PBEsol on HSE06 geometries gives substitutional Co on the Al site in 2H-AlN (charge -2, spin 1, about C1 symmetry, nucleus: Al with 4 N at 1.81 to 1.92 Å, 3.02 Å from the atom with the most spin) (remark: the isotropic part lacks core polarization) an isotropic component of the aluminum-27 hyperfine interaction of 4.68 MHz and a ²⁷Al dipolar hyperfine coupling b (A∥ = a_iso + 2b) of 0.65 MHz.